- amorphous InGaZnO4 (cooled at 3 K/ps), O atom (bonded to 1 In, 1 Ga and 1 Zn; 2.86 Å from the defect) at an O vacancy holding one H (charge -1; as H on metal; the missing O was bonded to 1 In, 1 Ga and 2 Zn; nearest metals Ga at 1.7 Å, Zn at 1.9 Å, In at 2.4 Å, Zn at 2.5 Å and Ga at 3.5 Å): HSE06 on r2SCAN geometries (remark: such values missed their lab check; a learned potential made the glass; it may ionize in a larger cell; metals trap two of the electrons, and in HSE06 such forms are almost never as stable as charge +1) ¹⁷O quadrupole coupling C_Q (eQV_zz/h) 4.86 MHz